Simulation summary

crystal; symmetry; method; result
Al3F11; I41/amd; r²SCAN; "ρ_calc 2.85 g/cm³; E_hull (compound itself excluded from the hull) 15 meV/atom; cohesive energy 4.75 eV atom⁻¹"
MnFeOs3; Cmcm; r²SCAN; "ρ_calc 17.06 g/cm³; E_hull (compound itself excluded from the hull) 97 meV/atom; cohesive energy 6.40 eV atom⁻¹; density of states at the Fermi level 0.64 per eV per atom"